Computed values

HSE06 run on HfO₂ (space group Pca2₁), Ta_Hf–Sc_Hf, charge -1, spin 1/2, about C1 symmetry, nucleus: Hf with 7 O at 2.04 to 2.25 Å, 3.51 Å from the atom with the most spin (remark: hardly checked against measurements for such a metal; the electron may be partly the host's own; the isotropic part lacks core polarization) finished: ¹⁷⁷Hf isotropic hyperfine parameter a_iso = 9.26 MHz, ¹⁷⁷Hf dipolar HFC A_dip (A∥ = A_iso + 2A_dip) = -0.29 MHz